{"formula": "CGe6Si", "sg": "R3m", "xc": "r2SCAN meta-GGA", "volume [Å³/atom]": 20}
{"formula": "B2O6SrY", "sg": "R-3", "xc": "BLYP", "volume [Å³/atom]": 14}
{"formula": "AgBr4LiZn", "sg": "I-4", "xc": "TM", "volume [Å³/atom]": 27}
{"formula": "Al3AsGaSb3", "sg": "Pmm2", "case": "+1.5% biaxial strain in the (100) plane", "xc": "HSE06 hybrid DFT", "volume [Å³/atom]": 28}
{"formula": "TiTa", "sg": "P21/m", "xc": "WC", "volume [Å³/atom]": 17}
{"formula": "CsF6Ge2Rb", "sg": "Pm", "xc": "GGA-PBEsol", "volume [Å³/atom]": 21}
{"formula": "AgCuSc2Se4", "sg": "Cm", "case": "at 6 GPa", "xc": "SevenNet-l3i5+D3(BJ) (machine-learned potential)", "volume [Å³/atom]": 20}
{"formula": "ordered ScP0.25Sb0.75", "sg": "Cmmm", "xc": "r2SCAN meta-GGA", "volume [Å³/atom]": 24}
{"formula": "TaWMoSi6", "sg": "Fmm2", "xc": "TM", "volume [Å³/atom]": 14}
{"formula": "BLaNRu", "sg": "P4/nmm", "xc": "GGA-PBEsol", "volume [Å³/atom]": 14}
{"formula": "GaSScSe2TeZn", "sg": "P1", "xc": "MACE-MPA-0+D3(BJ) (machine-learned potential)", "volume [Å³/atom]": 26}
{"formula": "Ag2LaLi4", "sg": "I4/mmm", "xc": "PET-OMAD-S (machine-learned potential)", "volume [Å³/atom]": 19}